Calculated properties

Compound & Symmetry & Case & Functional & Remark & Result \\
\hline
RuTa3O8 & R-3, no. 148 & - & r²SCAN & doubtful: the average over energy may be far from the value at the Fermi level itself, and can even change the other way & mean density of states in a window of roughly ±0.4 eV centred on E_F 0.319 states/eV per atom \\
In3NAsSb & P3m1 & at 1.5 GPa & PBEsol & - & mean density of states in a window of roughly ±0.4 eV centred on E_F 0.153 states/eV per atom \\
Nb2MoO6 & P42/mnm & -0.75% uniaxial strain along [001] & r²SCAN & - & mean density of states in a window of roughly ±0.4 eV centred on E_F 0.369 states/eV per atom; strain energy E_s 0.614 meV atom⁻¹; σ_uniaxial (tensile > 0) -2.252 GPa \\
PtRh2Ni3Al6 & Pmm2, no. 25 & - & r²SCAN & - & mean density of states in a window of roughly ±0.4 eV centred on E_F 0.426 states/eV per atom \\
WCr2B3 & Cmcm, no. 63 & - & PBEsol & - & mean density of states in a window of roughly ±0.4 eV centred on E_F 0.644 states/eV per atom; configurational energy (Amm2 ordering taken as zero) -3.854 meV atom⁻¹ \\
MgAg2 & Immm & - & PBEsol & - & mean density of states in a window of roughly ±0.4 eV centred on E_F 0.303 states/eV per atom; E − E(Fd-3m) -82.44 meV atom⁻¹ \\
Fe6Co2PtNi3 & Pm, no. 6 & (001)-plane biaxial strain: +2.4% & PBEsol & - & mean density of states in a window of roughly ±0.4 eV centred on E_F 0.967 states/eV per atom; degree of spin polarisation around E_F -46.02 %; max. atomic spin moment m_s 2.739 μ_B \\
LiAg3Rh2O6 & C2/m, no. 12 & +4.5% uniaxial strain parallel to [001] & PBE & - & mean density of states in a window of roughly ±0.4 eV centred on E_F 0.481 states/eV per atom; degree of spin polarisation around E_F -42.71 %; max. atomic spin moment m_s 0.567 μ_B; strain energy E_s 10.74 meV atom⁻¹; σ_uniaxial (tensile > 0) 6.297 GPa \\
SnSiGe8C2 & Cm & +0.8% biaxial strain in the (010) plane & PBE & - & mean density of states in a window of roughly ±0.4 eV centred on E_F 0.101 states/eV per atom \\
Sr2NiTeO6 & P4/mbm, no. 127 & - & PBE & - & mean density of states in a window of roughly ±0.4 eV centred on E_F 0.306 states/eV per atom; degree of spin polarisation around E_F -36.35 %; max. atomic spin moment m_s 0.389 μ_B; configurational energy (I4/m ordering taken as zero) 63.77 meV atom⁻¹ \\
SiC & C2 & - & rSCAN & - & mean density of states in a window of roughly ±0.4 eV centred on E_F 0.135 states/eV per atom \\
Mn5C2 & C2/c, no. 15 & (001)-plane biaxial strain: -1.5% & PBE & - & mean density of states in a window of roughly ±0.4 eV centred on E_F 1.154 states/eV per atom \\